DFT results

- cubic LuPd(110)/rhombohedral Ni3S2(01-12) stack: r2SCAN+rVV10 work of separation 2.52 J/m², contact potential -1.68 eV
- Sm(OH)2Cl (Pnma), at 300 K: r2SCAN four phonon percent of heat carrying phonons scattering 8, tunnelling percent of conductivity 5
- orthorhombic IrNbTa14 (Cmmm), Mössbauer hyperfine parameters of 193Ir: r2SCAN quadrupole splitting (Ir) -0.56 mm/s, field gradient Vzz (Ir) -3.35 ×10²¹ V/m², field gradient's asymmetry (Ir) 0.69
- monoclinic BiTeSe3 (P21/m), n-type carriers: HSE06 with spin–orbit coupling Seebeck coefficient at 900 K (doping 1e+18 per cm³) -2 μV/K, Seebeck coefficient at 900 K (doping 1e+19 per cm³) -2 μV/K, Seebeck coefficient at 900 K (doping 1e+20 per cm³) -2 μV/K, Seebeck coefficient at 900 K (doping 1e+21 per cm³) -3 μV/K